Zr₃HfO₈ (P4̄2m), -2% (110) biaxial strain by DFT-PBE → CBM effective mass 0.87 m0
CdPbTe₂ (R3m) by GLLB-SC → CBM effective mass 0.23 m0
Ga₃ScMg₂O₈ (Cm), -0.75% (001) biaxial strain by DFT-PBE → CBM effective mass 0.30 m0
AlInO₃ (R3c), +1% (0001) biaxial strain by DFT-PBEsol → CBM effective mass 0.28 m0
MgCd₃Se₂Te₂ (P3m1) by DFT-PBE → CBM effective mass 0.09 m0
Al₃InO₆ (Cm), -1% (001) biaxial strain by DFT-PBE → CBM effective mass 0.34 m0
GaSc₃YN₅ (R3m), lattice parameters set to YSc₃InN₅ values by DFT (r2SCAN) → CBM effective mass 0.35 m0
La₂MgO₄ (I4/mmm), biaxially strained by +1.6% in the (001) plane, cell otherwise fixed by LDA (VWN) → CBM effective mass 0.58 m0
Ti5SiN8 (F-43m), +2% biaxial strain in the (001) plane, other dimensions held by DFT (r2SCAN) → CBM effective mass 0.33 m0
Li2TaNbO6 (P4/mmm) by DFT-PBE (remark: doubtful) → CBM effective mass 0.42 m0
cubic sodium niobate by vdW-DF-C09 (remark: doubtful) → CBM effective mass 0.38 m0
YInTe2Cl2, sheet, +1.2% biaxial strain in its plane by revPBE → CBM effective mass 0.79 m0
GaVC2 (Cm) by DFT-PBEsol → CBM effective mass 1.53 m0
Tl₃AsS₃ (R3m) by WC → CBM effective mass 0.31 m0
Zr₂SrBaO₆ (Amm2), +3% (001) biaxial strain by DFT-PBE → CBM effective mass 0.49 m0
GeBi₄Te₇ (P3̄m1), pressure: 3 GPa by DFT (r2SCAN) → CBM effective mass 0.06 m0 [lab value: GeBi4Te7 (P-3m1): electron mass = 0.27 m_e (conductivity mass, strongly degenerate n-type, reflectivity)]
BiSbSeTe₂ (Cm), biaxially strained by +2% in the (001) plane, cell otherwise fixed by PBE+D3(BJ) (remark: doubtful: the gap is so narrow that the bands may be inverted) → CBM effective mass 0.11 m0
Ga8PAs6Sb (Pmm2) by DFT-PBEsol → CBM effective mass 0.03 m0
SiGe (P3m1), [11̄00], [0001] shear strain component = +2.25% by rSCAN → CBM effective mass 0.23 m0
Ge2AsF (Pmn21) by DFT (LDA) (remark: doubtful: the gap is so narrow that the bands may be inverted) → CBM effective mass 0.21 m0
Al₂Ga₃ScP₆ (P3m1) by DFT-PBEsol → CBM effective mass 0.70 m0
AlGaInN₃ (Cm), +1.5% (001) biaxial strain by DFT-PBEsol → CBM effective mass 0.15 m0
SnBa₂GeF₈ (P4mm) by r2SCAN+rVV10 → CBM effective mass 0.67 m0
ZnMg₃O₄ (P3m1), +1.5% (112̄0) biaxial strain by DFT-PBEsol → CBM effective mass 0.30 m0
Bi₂SiWO₈ (Pm) by DFT (LDA) → CBM effective mass 1.11 m0
HgPbS₂ (R3m) by DFT-PBE → CBM effective mass 0.24 m0
AlBAs₂ (Pmm2) by rev-vdW-DF2 → CBM effective mass 0.40 m0
AlBN2 (P3m1), +1% biaxial strain in the (0001) plane by GLLB-SC → CBM effective mass 0.49 m0
LaAs2FeO6 (R3m) by DFT-PBE (remark: doubtful) → CBM effective mass 3.31 m0
Cd₅ZnSe₅Te (Cm) by DFT (LDA) (remark: doubtful: the gap is so narrow that the bands may be inverted) → CBM effective mass 0.04 m0
GeTiO₃ (I4/m), pressure: 0.5 GPa by DFT-PBEsol → CBM effective mass 0.80 m0
PbSiCS (R3m), pressure: 2 GPa by GLLB-SC (remark: doubtful) → CBM effective mass 0.47 m0